Computed values

amorphous In-Ga mixed oxide with a molar In-to-Ga ratio of 1:2, Ga atom (bonded to 5 O; 3.60 Å from the defect) at interstitial H (charge -1; as a hydroxyl; nearest metals Ga at 2.4 Å, In at 2.7 Å, Ga at 2.8 Å, Ga at 3.1 Å and Ga at 3.2 Å) by r²SCAN (remark: not checked against measurements; a learned potential made the glass; metals trap two of the electrons, and in HSE06 such forms are almost never as stable as charge +1; includes a lasting rearrangement of the glass; without the cell's charged background, about 0.2 eV higher per unit of positive charge; with the core hole its sign may differ) -> initial-state chemical shift of the Ga 1s binding energy from its mean in the defect-free film -0.14 eV, Ga 1s BE shift (initial state only, same atom, defective minus pristine) 0.12 eV
amorphous Ga-Zn mixed oxide with a molar Ga-to-Zn ratio of 5:1, Ga atom (bonded to 5 O; 3.15 Å from the defect) at interstitial H (charge +1; as a hydroxyl; nearest metals Ga at 2.3 Å, Ga at 2.4 Å, Ga at 2.6 Å, Zn at 2.6 Å and Ga at 3.1 Å) by r²SCAN (remark: not checked against measurements; a learned potential made the glass; without the cell's charged background, about 0.2 eV higher per unit of positive charge; with the core hole its sign may differ) -> initial-state chemical shift of the Ga 1s binding energy from its mean in the defect-free film 0.34 eV, Ga 1s BE shift (initial state only, same atom, defective minus pristine) 0.18 eV